Simulation summary

When Ti$_{2}$N$_{2}$O in Cmc2$_{1}$ (uniaxial strain ε = +1% along [100]) is calculated with DFT-PBEsol, the ΔE vs. the undeformed cell is 0.527 meV atom⁻¹ and the uniaxial stress σ (positive in tension) is 1.101 GPa.
We ran DFT-PBE on CaCd$_{2}$As$_{2}$ in P$\bar{3}$m1 (under biaxial strain of -1.5% in the (0001) plane) (remark: without LO-TO splitting) and found that its highest Γ-point phonon frequency is 182 cm^-1.
When TaC in P$\bar{6}$m2 (fixed TaN cell) is calculated with DFT-PBEsol, the DOS within ~0.2 eV of E$_{F}$ is 0.713 states/eV per atom and the average Fermi velocity is 4.192 10⁵ m/s.
When Zn$_{6}$B$_{2}$C$_{3}$O$_{3}$ in Pmm2 (external pressure of 3 GPa) is calculated with DFT (LDA), the atomic volume is 11 Å³/atom.